At the PBEsol ΔSCF on r2SCAN+rVV10 geometries level, a surface Ti atom (bonded to H and 8 Si, and to C of the adsorbate; level with the adsorbate-free surface's top heavy atom) beside intact adsorbed Ta(NtBu)(NEt2)3 on clean C54-TiSi<sub>2</sub>(001) slab (coverage 0.64 per nm²) (remark: its lab check passed, but had no case like this; the thin slab distorts; the surface is metastable, as it has a lower form; partly dissociated, with a bond stretched by over 18%; its calibration, in a metal, may not carry over; at best metastable, as a reacted form is lower; a bond of the surface opens) shows a Ti 2p3/2 core-level binding energy (CLBE, Fermi-level reference, aligned to one measured peak) of 453.72 eV. According to PBEsol ΔSCF on r2SCAN+rVV10 geometries, a Ti atom (bonded to 4 Br, and to O of the surface) of intact adsorbed TiBr4 on Si(100)-2×1 surface saturated with H–Si–Si–OH dimers, all oriented the same way within a row (coverage 0.85 per nm²) (remark: its lab check passed, but had no case like this; the surface is metastable, as it has a lower form; its calibration, in a metal, may not carry over; less sure, as electrons probably drifted into a level that the hole pulls down; less sure for a transition metal in a compound) has a Ti 2p3/2 binding energy (referenced to the vacuum level of the adsorbate-free surface, calibrated to one measured line) of 461.04 eV. At the r2SCAN ΔSCF on r2SCAN+rVV10 geometries level, a surface Ti atom (bonded to 5 N, and to N of the adsorbate; 0.4 Å above the adsorbate-free surface's top heavy atom) beside intact adsorbed NH on TiN(100) (clean surface) (coverage 0.86 per nm²) (remark: its lab check passed, but had no case like this; its calibration, in a metal, may not carry over; a bond of the surface opens) shows a Ti 2p3/2 core-level binding energy (CLBE, Fermi-level reference, aligned to one measured peak) of 455.10 eV. According to r2SCAN ΔSCF on r2SCAN+rVV10 geometries, a surface Ti atom (bonded to 5 O, and to F of the adsorbate; 0.6 Å below the adsorbate-free surface's top heavy atom) beside reacted SiF4 (split into F3Si (on O and Ti) and F (on Ti)) on clean (101)-oriented anatase-type TiO<sub>2</sub> surface (coverage 0.86 per nm²) (remark: its lab check passed, but had no case like this; its calibration, in a metal, may not carry over; other products may be lower; less sure, as electrons probably drifted into a level that the hole pulls down; less sure for a transition metal in a compound) has a Ti 2p3/2 binding energy (referenced to the vacuum level of the adsorbate-free surface, calibrated to one measured line) of 463.90 eV. According to r2SCAN ΔSCF on r2SCAN+rVV10 geometries, a surface Ti atom (bonded to 9 Ti, and to 2 Cl and W of the adsorbate; 0.3 Å above the adsorbate-free surface's top heavy atom; one of 2 alike) beside the adsorbed product of the step WCl5 → WCl4* + Cl* on bare Ti(0001) surface (coverage 0.84 per nm²) (remark: its lab check passed, but had no case like this; the product may have lower forms) has a Ti 2p3/2 core-level binding energy (CLBE, Fermi-level reference, aligned to one measured peak) of 453.81 eV, a Ti 2p3/2 chemical shift referenced to the substrate's own Ti 2p3/2 line of 0.09 eV, a Ti 2p3/2 CLS in the initial-state approximation, relative to the substrate peak of 0.34 eV and a Ti 2p3/2 final-state shift vs. the substrate line of -0.25 eV. According to PBEsol ΔSCF on r2SCAN geometries, a Ti atom (bonded to 5 N at 2.05 to 2.13 Å and 1 O at 2.14 Å; bonded to the added O; 2.1 Å into the electrode from the electrode's outer plane) at interstitial O (2.3 Å into the electrode from the electrode's outer plane) in a stack of monoclinic HfO2(010) between TiN(001) electrodes (remark: atoms' shifts narrowly missed their lab check; one small model of the interface; the stack has a lower, rebuilt form; includes a wider rearrangement of the stack; atoms move off their sites) has a Ti 2p3/2 XPS peak position in binding energy (E<sub>F</sub> = 0, calibrated to one measured peak) of 455.43 eV, a ΔBE of Ti 2p (reference: mean line inside the electrode, defect absent) of -0.09 eV, a Ti 2p binding energy shift due to initial-state effects, relative to the line averaged over the electrode interior before the defect is introduced of -0.04 eV and a Ti 2p final-state shift vs. the mean peak position in the electrode interior in the absence of the defect of -0.05 eV. At the r2SCAN ΔSCF level, a Ti atom (bonded to 5 N at 2.07 to 2.12 Å and 1 O at 2.08 Å; bonded to the added O; 2.2 Å into the electrode from the electrode's outer plane against the amorphous HfO2) at O on N's site (in the electrode's outer plane against the amorphous HfO2) in a stack of amorphous layers of HfO<sub>2</sub> and SiO<sub>2</sub> between TiN(001) contacts with 1.7 × 10¹⁴ cm⁻² of additional oxygen (remark: atoms' shifts narrowly missed their lab check; one small model of the interface; the stack has a lower, rebuilt form) shows a Ti 2p3/2 XPS peak position in binding energy (E<sub>F</sub> = 0, calibrated to one measured peak) of 455.11 eV and a ΔBE of Ti 2p (reference: mean line inside the electrode, defect absent) of -0.02 eV. According to PBEsol ΔSCF on r2SCAN+rVV10 geometries, a Ti atom (bonded to 4 F, and to Mo of the surface) of intact adsorbed TiF4 on bare Mo(110) surface (coverage 0.89 per nm²) (remark: its lab check passed, but had no case like this; its calibration, in a metal, may not carry over; less sure for a transition metal in a compound) has a Ti 2p3/2 core-level binding energy (CLBE, Fermi-level reference, aligned to one measured peak) of 455.38 eV. According to PBEsol ΔSCF on r2SCAN+rVV10 geometries, a Ti atom (bonded to 4 Br, and to Co and 3 Si of the surface) of intact adsorbed TiBr4 on bare CoSi<sub>2</sub>(111) slab whose topmost trilayer is Si–Co–Si (coverage 0.91 per nm²) (remark: its lab check passed, but had no case like this; partly dissociated, with a bond stretched by over 18%; its calibration, in a metal, may not carry over; at best metastable, as a reacted form is lower; less sure for a transition metal in a compound) has a Ti 2p3/2 core-level binding energy (CLBE, Fermi-level reference, aligned to one measured peak) of 454.98 eV. At the LAK ΔSCF on r2SCAN geometries level, a Ti atom (bonded to 1 H at 1.74 Å and 6 N at 2.13 to 2.19 Å; bonded to the added H; 2.2 Å into the electrode from the electrode's outer plane) at interstitial H (3.2 Å into the electrode from the electrode's outer plane) in a stack of amorphous SiO<sub>2</sub> film with TiN(001) top and bottom electrodes and 1.7 × 10¹⁴ cm⁻² of extra oxygen (remark: atoms' shifts narrowly missed their lab check; one small model of the interface) shows a Ti 2p3/2 XPS peak position in binding energy (E<sub>F</sub> = 0, calibrated to one measured peak) of 454.79 eV and a ΔBE of Ti 2p (reference: mean line inside the electrode, defect absent) of -0.18 eV. At the PBEsol ΔSCF on r2SCAN+rVV10 geometries level, a Ti atom (bonded to 4 N, and to N of the surface) of intact adsorbed Ti(NMe2)4 on bare (0001) β-Si<sub>3</sub>N<sub>4</sub> (coverage 0.67 per nm²) (remark: its lab check passed, but had no case like this; the surface is metastable, as it has a lower form; its calibration, in a metal, may not carry over; at best metastable, as a reacted form is lower; less sure, as electrons probably drifted into a level that the hole pulls down; less sure for a transition metal in a compound) shows a Ti 2p3/2 binding energy (referenced to the vacuum level of the adsorbate-free surface, calibrated to one measured line) of 462.34 eV. According to r2SCAN ΔSCF, a Ti atom (bonded to 3 N at 2.04 to 2.10 Å and 2 O at 2.12 to 2.19 Å; 3.8 Å from the defect's centre; in the electrode's outer plane that the polarization points towards) at Cl on O's site (1.6 Å into the orthorhombic Hf0.5Zr0.5O2 from the electrode's outer plane that the polarization points towards) in a stack of TiN(111)/o-Hf<sub>0.5</sub>Zr<sub>0.5</sub>O<sub>2</sub>/TiN(111) capacitor (remark: atoms' shifts narrowly missed their lab check; one small model of the interface; includes a wider rearrangement of the stack; atoms move off their sites; the stack's own moments are left out) has a Ti 2p3/2 XPS peak position in binding energy (E<sub>F</sub> = 0, calibrated to one measured peak) of 454.83 eV and a ΔBE of Ti 2p (reference: mean line inside the electrode, defect absent) of -0.29 eV. According to r2SCAN ΔSCF on r2SCAN+rVV10 geometries, a Ti atom (in Cl3Ti; bonded to 3 Cl, and to 2 N of the surface) of the adsorbed product of the step TiCl4 → TiCl3* + Cl* on AlN(10-10) (clean surface) (coverage 1.08 per nm²) (remark: its lab check passed, but had no case like this; its calibration, in a metal, may not carry over; the product may have lower forms; less sure, as electrons probably drifted into a level that the hole pulls down; less sure for a transition metal in a compound) has a Ti 2p3/2 binding energy (referenced to the vacuum level of the adsorbate-free surface, calibrated to one measured line) of 461.69 eV. At the r2SCAN ΔSCF level, a Ti atom (bonded to 6 N at 1.77 to 2.41 Å; bonded to the added N; in the electrode's outer plane) at N on O's site (1.9 Å into the amorphous Al2O3 from the electrode's outer plane) in a stack of amorphous Al<sub>2</sub>O<sub>3</sub> film with TiN(001) top and bottom electrodes and 5.2 × 10¹⁴ cm⁻² of extra oxygen (remark: atoms' shifts narrowly missed their lab check; one small model of the interface; the stack has a lower, rebuilt form) shows a Ti 2p3/2 XPS peak position in binding energy (E<sub>F</sub> = 0, calibrated to one measured peak) of 455.38 eV and a ΔBE of Ti 2p (reference: mean line inside the electrode, defect absent) of 0.34 eV. At the HSE06 ΔSCF level, an added Ti atom (bonded to 5 O at 1.74 to 2.08 Å; 2.3 Å into the amorphous In3GaZn2O8 from the interface) at Ti on In's site with added H (charge +2; 1.9 Å into the amorphous In3GaZn2O8 from the interface) in a stack of amorphous Al2O3 on amorphous In3GaZn2O8 (remark: atoms' shifts narrowly missed their lab check; one small model of the interface) shows a Ti 2p3/2 core-level binding energy referenced to the a-In<sub>3</sub>GaZn<sub>2</sub>O<sub>8</sub> VBM (calibrated against one experimental line) of 456.07 eV.